| Formula | Space group | Functional | a-axis lattice constant [Å] | b-axis lattice constant [Å] | Lattice constant c [Å] |
|---|---|---|---|---|---|
| Se10Sn3Ta2 | No. 2 | r²SCAN+D3(BJ) | 3.683 | 7.234 | 14.41 |